{"compound": "Mo3Ir", "space_group": "P2/m", "method": "r²SCAN", "density [g/cm³]": 13.04, "mean distance to the nearest neighbour [Å]": 2.670, "lattice constant a [Å]": 2.705, "lattice constant b [Å]": 4.375, "lattice constant c [Å]": 5.253, "β of the conventional cell [°]": 100.4}
{"compound": "Sr2LaNi", "space_group": "P4mm", "method": "r2SCAN+rVV10", "energy of formation [eV/atom]": 0.0}
{"compound": "BaSrMgB2S6", "space_group": "Cm", "method": "TASK", "mean electron mass [m_e]": 0.87}
{"compound": "Pb2MgSn3Se6", "space_group": "C2/m", "method": "r²SCAN", "hole mass (harmonic mean over directions) [m_e]": 0.207}
{"compound": "RbK2LaBr6", "space_group": "R3", "method": "r²SCAN", "remark": "without LO-TO splitting", "top optical phonon [cm-1]": 159}
{"compound": "In3Al4P4As3", "space_group": "R3m", "system": "same cell size and shape as In3Al4P4Sb3", "method": "r²SCAN", "mean distance to the nearest neighbour [Å]": 2.541, "mean distance from the As site to its 4 nearest neighbours [Å]": 2.628}
{"compound": "MnAgGa", "space_group": "P6_3/mmc", "system": "same cell size and shape as MnCuGa", "method": "HSE06", "density of states within about 0.2 eV of the Fermi level [states/eV per atom]": 0.291, "spin polarisation near the Fermi level [%]": -25.65, "largest spin moment on one atom [μB]": 4.249}
{"compound": "Mg2C", "space_group": "Fm-3m", "system": "+1.5% biaxial strain in the (001) plane", "method": "BLYP", "remark": "without LO-TO splitting", "top optical phonon [cm-1]": 360}
{"compound": "GaAl3BAs5", "space_group": "R3m", "system": "biaxial ε∥ = -0.75%, (0001) plane", "method": "HSE06", "calculated smallest direct gap [eV]": 0.940, "energy relative to the unstrained cell [meV/atom]": 1.323, "mean in-plane stress, positive in tension [GPa]": -1.354}
{"compound": "CrVO4-type TlPO4", "method": "PET-OMAD-S (machine-learned potential)", "lowest optical phonon at the zone centre (negative if imaginary) [cm⁻¹]": -46.89}
{"compound": "Sc2Zr3N4", "space_group": "P-3m1", "method": "HSE06", "remark": "doubtful: it includes the strain energy of another functional's geometry", "energy of formation [eV/atom]": -1.8}
{"compound": "SrCO3", "space_group": "Imm2", "method": "PBEsol", "elastic Debye temperature [K]": 302.4}
{"compound": "TiGeO4", "space_group": "I-4m2", "system": "biaxial ε∥ = +2.4%, (001) plane", "method": "PBEsol+SOC", "calculated band gap [eV]": 2.4}
{"compound": "β-CuAlO2", "method": "r²SCAN", "mean electron mass [m_e]": 0.55}
{"compound": "HgSe", "space_group": "Pnma", "experimental value": "HgSe (F-43m): band gap 0.0 eV (zero-gap material)", "method": "HSE12s+SOC", "calculated band gap [eV]": 0.8}
{"compound": "MgY2SiN4", "space_group": "I-42m", "method": "MACE-MPA-0 (machine-learned potential)", "volume [Å³/atom]": 15}
{"compound": "ZrSnO4", "space_group": "Cmmm", "system": "under 2 GPa", "method": "HSE06", "volume [Å³/atom]": 12}
{"compound": "Cu2In2SnSb", "space_group": "P-4m2", "method": "PBEsol", "energy of formation [eV/atom]": 0.0}
{"compound": "Cu4Zr2Se3S3", "space_group": "Cm", "system": "-1.5% biaxial strain in the (001) plane", "method": "r²SCAN", "remark": "without LO-TO splitting", "top optical phonon [cm-1]": 362}
{"compound": "Zr4CSb2P", "space_group": "P-3m1", "method": "PBEsol", "phonon-limited resistivity at 300 K [μΩ cm]": 49}
{"compound": "TaIrCoAl", "space_group": "R3m", "system": "biaxial ε∥ = -1%, (110) plane", "method": "PBEsol", "highest zone-centre vibration of the computed cell [cm⁻¹]": 317.4, "largest spin moment on one atom [μB]": 1.265, "energy relative to the unstrained cell [meV/atom]": 3.447, "mean in-plane stress, positive in tension [GPa]": -4.002}
{"compound": "CdSiBr6", "space_group": "R-3", "method": "PET-MAD-S 1.6+D3(BJ) (machine-learned potential)", "bulk modulus [GPa]": 33}
{"compound": "Ba2Li", "space_group": "I4/mcm", "system": "on the lattice of Ba2Zn", "method": "OFR2", "density of states within about 0.2 eV of the Fermi level [states/eV per atom]": 1.444}
{"compound": "IrB", "space_group": "P-6m2", "method": "CHGNet 0.3.0 (machine-learned potential)", "lowest optical phonon at the zone centre (negative if imaginary) [cm⁻¹]": 146.4}